Calculated properties

| Formula | Symmetry | System | Functional | Workfunction [eV] |
|---|---|---|---|---|
| MgLaNi2Ga2 (11-20) surface | #164 | 8.4 Å film | HSE | 3.78 |
| Ti3Ir2Ge3 (10-10) surface | #189 | 6.1 Å film | r²SCAN | 4.53 |
| HfTiTaPd | P4mm | (110) surface, 9.1 Å film | HISS | 4.13 |
| AgSnSb (110) surface | #216 | 4.8 Å film | HSE | 4.57 |